{"formula": "TiO2", "sg": "Fd-3m", "case": "-2.4% strain along the [001] axis, no transverse cell relaxation", "xc": "DFT-LDA", "computed smallest direct gap [eV]": 3.260, "measured": "unstrained TiO2 (anatase, I41/amd): smallest direct gap 3.5 eV"}
{"formula": "ordered Ga0.75Al0.25As", "sg": "Pmm2", "case": "with the lattice vectors of Ga3AlP4", "xc": "HSE06@PBE", "computed smallest direct gap [eV]": 1.849, "measured": "Ga0.75Al0.25As (alloy, F-43m): band gap 1.81 eV (film, 300 K, direct, reflectivity)"}
{"formula": "ScGe2SbSe5", "sg": "P3m1", "case": "-1.5% uniaxial strain along [1-100]", "xc": "HSE06 hybrid DFT", "computed smallest direct gap [eV]": 0.978}
{"formula": "Mg3ZnSi2O8", "sg": "Pmc21", "xc": "PBE+U", "computed smallest direct gap [eV]": 4.221}
{"formula": "NbS2Br2", "case": "atomically thin sheet", "xc": "rSCAN", "computed smallest direct gap [eV]": 1.891}
{"formula": "Ca2BaF6", "sg": "P-3m1", "case": "ε_biax = +0.8% in the (0001) plane", "xc": "HSE06@PBE", "computed smallest direct gap [eV]": 8.976}
{"formula": "In6TeS5", "case": "sheet, +1.5% uniaxial strain along a shortest lattice vector, other dimensions held", "xc": "HSE06@PBE", "computed smallest direct gap [eV]": 2.650}
{"formula": "Cd3HgS3Se", "sg": "Pm", "case": "-1.5% uniaxial strain along [001]", "xc": "B3PW91", "computed smallest direct gap [eV]": 1.642}
{"formula": "ordered GaP0.5As0.5", "sg": "P3m1", "xc": "revTPSS", "computed smallest direct gap [eV]": 0.964, "measured": "GaP0.5As0.5 (alloy, F-43m): smallest direct gap 2.04 eV (polycrystal, 1e+17 carriers per cm³, 300 K, electroreflectance)"}
{"formula": "Zn3CdMg2O6", "sg": "P3m1", "xc": "HSE06@PBE", "computed smallest direct gap [eV]": 1.921}
{"formula": "NbLuO4", "sg": "P-4m2", "xc": "HSE06 hybrid DFT", "computed smallest direct gap [eV]": 3.481}
{"formula": "ordered Cd0.5Zn0.5Se0.75Te0.25", "sg": "Cm", "case": "ε_biax = -1.5% in the (001) plane", "xc": "HSE06@PBE", "computed smallest direct gap [eV]": 1.053}
{"formula": "ordered Mg0.5Cd0.5Se", "sg": "P3m1", "xc": "DFT (PBE)", "computed smallest direct gap [eV]": 1.504}
{"formula": "MoSSe", "sg": "P-6m2", "case": "+0.75% biaxial strain in the (0001) plane", "xc": "SCAN", "computed smallest direct gap [eV]": 0.829}
{"formula": "In2ScYN4", "sg": "Cm", "xc": "DFT (PBEsol)", "computed smallest direct gap [eV]": 1.332}
{"formula": "Al2PAs", "sg": "R3m", "case": "+3.6% biaxial strain in the (0001) plane, other dimensions held", "xc": "DFT (PBE)", "computed smallest direct gap [eV]": 1.667}